bare Rh(111), surface Rh atom (bonded to H and 9 Rh; level with the adsorbate-free surface's top heavy atom; one of 3 alike) beside adsorbed atomic H, coverage 1.01 per nm² by r2SCAN on r2SCAN+rVV10 geometries -> net Bader charge of the rhodium atom in the ground state 0.00 e, Bader charge on core-ionised Rh, counting the hole's positive charge -0.12 e